According to r2SCAN+rVV10, the reaction B-C + H2 → B-H + H-C of one molecule with one B-C bond in amorphous SiBCN with 8% H (modelled as Si28B24N54C8H10) (at one 1.61 Å bond picked as typical, with the attacked B bonded to 2 N and 1 C, and the leaving C to 1 B and 3 Si at angles of 102°, 110° and 132° to the bond, with the molecule beside it, before it reacts) (remark: the glass is a bond-switching model) has a Bader charge of the attacked B of 2.17 e, a Bader charge of the leaving C of -2.75 e, a Bader charge of the molecule's attacking H of 0.02 e and a Bader charge of the transferred H of -0.02 e.